Simulation summary

silicon, F–O complex (F<sub>i</sub>–O<sub>i</sub>), charge 0, spin 1/2, about Cs symmetry, nucleus: Si with 4 Si at 2.31 to 2.36 Å, 2.31 Å from the atom with the most spin, mean of 2 alike by DFT-HSE06 (remark: this charge is never the stable one) => Voronoi spin population of the atom 0.025 electrons, site-projected net spin of s character (PAW sphere) 0.004 electrons, PAW-sphere p spin population of the atom -0.003 electrons, atomic d spin population ρ<sub>d</sub> (PAW sphere) 0.004 electrons
4H-silicon carbide (space group P6<sub>3</sub>mc, no. 186), B–H complex (B<sub>Si</sub>–H<sub>i</sub>), 4H polytype, charge -1, spin 1/2, on the hexagonal site of Si, about C3v symmetry, nucleus: Si with 4 C at 1.87 to 1.91 Å, 2.55 Å from the atom with the most spin, mean of 3 alike by r2SCAN on HSE06 geometries => Voronoi spin population of the atom 0.048 electrons